Calculated properties

With r2SCAN with a full core hole, we obtain for an O atom (neighbours Ga at 1.95 Å (which has 4 O), Ga at 1.95 Å (4 O), Ga at 1.97 Å (3 O), Zn at 2.20 Å (4 O); 2.59 Å from the defect) at an O vacancy (charge 0; the missing O was bonded to 2 Ga and 2 Zn; nearest metals Ga at 1.6 Å, Ga at 1.7 Å, Zn at 2.6 Å, Zn at 2.8 Å and Zn at 3.3 Å) in amorphous ternary oxide containing gallium and zinc in a mole ratio of 1 to 2 (convolved with a 1 eV broadening function, energies calibrated on the observed peak of ZnO) (remark: such values missed their lab check; a learned potential made the glass; includes a lasting rearrangement of the glass) an onset of the O K-edge absorption (where the cross-section reaches 0.25 Mb) of 533.33 eV, a centroid of the O K-edge absorption (over 528 to 548 eV) of 538.43 eV and a peak energy of the O K-edge absorption (the only peak) of 535.6 eV.

With LAK with a full core hole on r2SCAN geometries, we obtain for an O atom (neighbours Zn at 1.98 Å (which has 4 O), In at 2.16 Å (6 O), In at 2.19 Å (6 O), In at 2.30 Å (6 O)) in amorphous In-Zn oxide (In:Zn = 2:1) (defect-free, quenched sample 6, 1 eV broadening, energy scale calibrated to ZnO's measured peak) (remark: such values missed their lab check; a learned potential made the glass) an onset of the O K-edge absorption (where the cross-section reaches 0.25 Mb) of 531.71 eV, a centroid of the O K-edge absorption (over 528 to 548 eV) of 538.18 eV, a peak energy of the O K-edge absorption (1st of 4 peaks) of 533.6 eV, a peak energy of the O K-edge absorption (2nd of 4 peaks) of 536.8 eV, a peak energy of the O K-edge absorption (3rd of 4 peaks) of 539.6 eV and a peak energy of the O K-edge absorption (4th of 4 peaks) of 545.1 eV.

Calculations on an O atom (neighbours Ga at 1.88 Å (which has 5 O), Zn at 1.95 Å (4 O), In at 2.11 Å (6 O); 2.21 Å from the defect) at an O vacancy (charge +2; the missing O was bonded to 1 In and 2 Ga; nearest metals Ga at 2.1 Å, Ga at 2.2 Å, In at 2.8 Å, In at 3.4 Å and In at 3.5 Å) in amorphous In-Ga-Zn oxide (In:Ga:Zn = 3:1:1) (1 eV broadening, energy scale calibrated to ZnO's measured peak) with r2SCAN with a full core hole (remark: such values missed their lab check; a learned potential made the glass) yield an onset of the O K-edge absorption (where the cross-section reaches 0.25 Mb) of 531.96 eV, a centroid of the O K-edge absorption (over 528 to 548 eV) of 538.43 eV, a peak energy of the O K-edge absorption (1st of 2 peaks) of 533.5 eV and a peak energy of the O K-edge absorption (2nd of 2 peaks) of 538.2 eV.

Calculations on the mean spectrum of 8 random O atoms in amorphous ternary oxide containing indium and gallium in a mole ratio of 1 to 2 (quenched, defect-free, sample ID 6, 1 eV broadening applied, energy calibrant: measured ZnO peak) with r2SCAN with a full core hole (remark: such values missed their lab check; a learned potential made the glass) yield an onset of the O K-edge absorption (where the cross-section reaches 0.25 Mb) of 532.42 eV, a centroid of the O K-edge absorption (over 528 to 548 eV) of 538.78 eV, a peak energy of the O K-edge absorption (1st of 2 peaks) of 534.4 eV and a peak energy of the O K-edge absorption (2nd of 2 peaks) of 537.9 eV.